Calculated properties

PdPt4W (#47)
functional: DFT (r2SCAN)
mean Bader charge on tungsten atoms: 1.24 e
mean Bader charge on palladium atoms: 0.11 e
mean Bader charge on platinum atoms: -0.34 e